Sc2Ag3 in I4/mmm; PET-OMat-S (machine-learned potential); stiffness matrix element C44 42.92 GPa; νH 0.330
CrCo4 in I4/m, #87; MEAM (force field); stiffness matrix element C44 75.57 GPa; νH 0.348; longitudinal acoustic velocity (polycrystalline average) 5.707 km s⁻¹; isotropic aggregate VS 2.752 km s⁻¹; Debye temperature derived from elastic moduli 412.7 K
RbScF2Cl2 in P4/mmm, #123; PET-MAD-S 1.6 (machine-learned potential); stiffness matrix element C44 13.74 GPa; νH 0.277; longitudinal acoustic velocity (polycrystalline average) 5.135 km s⁻¹; isotropic aggregate VS 2.852 km s⁻¹; Debye temperature derived from elastic moduli 331.4 K
TiTa2Ru5Al2 in P4/mmm, #123; SevenNet-0 (machine-learned potential); stiffness matrix element C44 54.31 GPa; νH 0.392
YSc4Pd5 in P4/mmm; PET-OMAD-S (machine-learned potential); stiffness matrix element C44 40.86 GPa; νH 0.352; longitudinal acoustic velocity (polycrystalline average) 4.584 km s⁻¹; isotropic aggregate VS 2.190 km s⁻¹; Debye temperature derived from elastic moduli 279.6 K
V2PtSi2 in P4/mbm, #127; SevenNet-l3i5 (machine-learned potential); stiffness matrix element C44 88.37 GPa; νH 0.366; longitudinal acoustic velocity (polycrystalline average) 5.688 km s⁻¹; isotropic aggregate VS 2.617 km s⁻¹; Debye temperature derived from elastic moduli 366.8 K
Fe3Al2Si in P63/mmc, #194; MACE-MPA-0 (machine-learned potential); stiffness matrix element C44 51.34 GPa; νH 0.320; longitudinal acoustic velocity (polycrystalline average) 6.826 km s⁻¹; isotropic aggregate VS 3.513 km s⁻¹; Debye temperature derived from elastic moduli 507.8 K
W2IrRh in I4/mmm, #139; PET-OMat-S (machine-learned potential); stiffness matrix element C44 200.6 GPa; νH 0.277; longitudinal acoustic velocity (polycrystalline average) 5.360 km s⁻¹; isotropic aggregate VS 2.977 km s⁻¹; Debye temperature derived from elastic moduli 399.8 K
Zr4PdAu in P4/mmm, #123; PET-MAD-S 1.6 (machine-learned potential); stiffness matrix element C44 61.85 GPa; νH 0.356; longitudinal acoustic velocity (polycrystalline average) 4.046 km s⁻¹; isotropic aggregate VS 1.911 km s⁻¹; Debye temperature derived from elastic moduli 233.4 K
CaHf2Ir2 in I4/mmm, #139; PET-OMat-S (machine-learned potential); stiffness matrix element C44 26.36 GPa; νH 0.365; longitudinal acoustic velocity (polycrystalline average) 3.710 km s⁻¹; isotropic aggregate VS 1.711 km s⁻¹; Debye temperature derived from elastic moduli 204.0 K
BeSe in P-3m1; HSE06+D3; stiffness matrix element C44 3.26 GPa; νH 0.255
Mn5Co in P-62m, #189; PET-OMat-S (machine-learned potential); stiffness matrix element C44 94.98 GPa; νH 0.269; longitudinal acoustic velocity (polycrystalline average) 6.193 km s⁻¹; isotropic aggregate VS 3.480 km s⁻¹; Debye temperature derived from elastic moduli 525.4 K
VMo3 in Fm-3m, #225; DFT (PBEsol); stiffness matrix element C44 91.40 GPa; νH 0.312; longitudinal acoustic velocity (polycrystalline average) 6.580 km s⁻¹; isotropic aggregate VS 3.442 km s⁻¹; Debye temperature derived from elastic moduli 468.0 K
γ-H4NBr in P4/nmm, #129; r²SCAN+D3(BJ); stiffness matrix element C44 10.64 GPa; νH 0.236
Au5CuBi4 in I4, #79; MACE-MPA-0 (machine-learned potential); stiffness matrix element C44 11.59 GPa; νH 0.418; longitudinal acoustic velocity (polycrystalline average) 2.614 km s⁻¹; isotropic aggregate VS 0.982 km s⁻¹; Debye temperature derived from elastic moduli 116.2 K
CoNi4 in R-3m, #166; SevenNet-0 (machine-learned potential); stiffness matrix element C44 61.23 GPa; νH 0.342; longitudinal acoustic velocity (polycrystalline average) 5.737 km s⁻¹; isotropic aggregate VS 2.814 km s⁻¹; Debye temperature derived from elastic moduli 424.9 K
LaPd2Ga in P63/mmc, #194; PET-MAD-S 1.6 (machine-learned potential); stiffness matrix element C44 23.55 GPa; νH 0.358; longitudinal acoustic velocity (polycrystalline average) 3.929 km s⁻¹; isotropic aggregate VS 1.847 km s⁻¹; Debye temperature derived from elastic moduli 226.3 K
Zr2N2O in I4/mmm, #139; SevenNet-0 (machine-learned potential); stiffness matrix element C44 12.34 GPa; νH 0.403; longitudinal acoustic velocity (polycrystalline average) 6.396 km s⁻¹; isotropic aggregate VS 2.584 km s⁻¹; Debye temperature derived from elastic moduli 330.7 K
SrVZnF6 in P312, #149; PET-OMat-S (machine-learned potential); stiffness matrix element C44 36.10 GPa; νH 0.329; longitudinal acoustic velocity (polycrystalline average) 5.060 km s⁻¹; isotropic aggregate VS 2.556 km s⁻¹; Debye temperature derived from elastic moduli 344.2 K
Co3Cu in R-3m, #166; MEAM (force field); stiffness matrix element C44 62.88 GPa; νH 0.330; longitudinal acoustic velocity (polycrystalline average) 5.760 km s⁻¹; isotropic aggregate VS 2.901 km s⁻¹; Debye temperature derived from elastic moduli 431.5 K
Cr2Co in I4/mmm; MEAM (force field) (remark: doubtful: it relaxed to a cell whose proportions differ from the given one's by over 8%); stiffness matrix element C44 49.17 GPa; νH 0.386; longitudinal acoustic velocity (polycrystalline average) 5.495 km s⁻¹; isotropic aggregate VS 2.372 km s⁻¹; Debye temperature derived from elastic moduli 351.9 K
Ta2VMo3 in P4/mmm, #123; PET-MAD-S 1.6 (machine-learned potential); stiffness matrix element C44 54.74 GPa; νH 0.328; longitudinal acoustic velocity (polycrystalline average) 4.742 km s⁻¹; isotropic aggregate VS 2.397 km s⁻¹; Debye temperature derived from elastic moduli 317.0 K
Sr6InAl in I4/mmm, #139; PET-OMat-S (machine-learned potential); stiffness matrix element C44 12.12 GPa; νH 0.270; longitudinal acoustic velocity (polycrystalline average) 2.943 km s⁻¹; isotropic aggregate VS 1.653 km s⁻¹; Debye temperature derived from elastic moduli 155.5 K
HfZrCS in R3m, #160; MACE-MPA-0 (machine-learned potential); stiffness matrix element C44 95.76 GPa; νH 0.249; longitudinal acoustic velocity (polycrystalline average) 6.079 km s⁻¹; isotropic aggregate VS 3.512 km s⁻¹; Debye temperature derived from elastic moduli 467.0 K
Sc4Pt2CuZn in R-3m, #166; MACE-MPA-0 (machine-learned potential); stiffness matrix element C44 37.88 GPa; νH 0.313; longitudinal acoustic velocity (polycrystalline average) 4.369 km s⁻¹; isotropic aggregate VS 2.279 km s⁻¹; Debye temperature derived from elastic moduli 290.3 K
MgMnSi in P4/nmm, #129; MACE-MPA-0 (machine-learned potential); stiffness matrix element C44 50.29 GPa; νH 0.268; longitudinal acoustic velocity (polycrystalline average) 6.135 km s⁻¹; isotropic aggregate VS 3.455 km s⁻¹; Debye temperature derived from elastic moduli 457.0 K
MgZn2P2 in P-3m1, #164; MACE-MPA-0 (machine-learned potential); stiffness matrix element C44 22.95 GPa; νH 0.328; longitudinal acoustic velocity (polycrystalline average) 5.375 km s⁻¹; isotropic aggregate VS 2.723 km s⁻¹; Debye temperature derived from elastic moduli 347.3 K
RbSnInCl6 in P312, #149; PET-OMAD-S (machine-learned potential); stiffness matrix element C44 5.75 GPa; νH 0.376; longitudinal acoustic velocity (polycrystalline average) 2.480 km s⁻¹; isotropic aggregate VS 1.104 km s⁻¹; Debye temperature derived from elastic moduli 115.5 K
SrRuNiO6 in P312, #149; SevenNet-l3i5 (machine-learned potential); stiffness matrix element C44 33.11 GPa; νH 0.325; longitudinal acoustic velocity (polycrystalline average) 5.521 km s⁻¹; isotropic aggregate VS 2.812 km s⁻¹; Debye temperature derived from elastic moduli 398.6 K
Cr3C2 in R-3c, #167; MACE-MPA-0 (machine-learned potential); stiffness matrix element C44 143.8 GPa; νH 0.340; longitudinal acoustic velocity (polycrystalline average) 8.146 km s⁻¹; isotropic aggregate VS 4.014 km s⁻¹; Debye temperature derived from elastic moduli 642.4 K [measured: Cr3C2 (Pnma): Poisson's ratio 0.28]
Nb2Mn3Al in P63/mmc; PET-OMat-S (machine-learned potential); stiffness matrix element C44 78.15 GPa; νH 0.297; longitudinal acoustic velocity (polycrystalline average) 6.150 km s⁻¹; isotropic aggregate VS 3.304 km s⁻¹; Debye temperature derived from elastic moduli 458.2 K
SrPdAuSi2 in I-4m2, #119; PET-MAD-S 1.6 (machine-learned potential); stiffness matrix element C44 57.65 GPa; νH 0.289; longitudinal acoustic velocity (polycrystalline average) 4.372 km s⁻¹; isotropic aggregate VS 2.383 km s⁻¹; Debye temperature derived from elastic moduli 296.1 K